Computed values

| formula | space group | method | atomic volume [A^3/atom] |
|---|---|---|---|
| Li3NaC2O6 | C2/m | r²SCAN | 10.1 |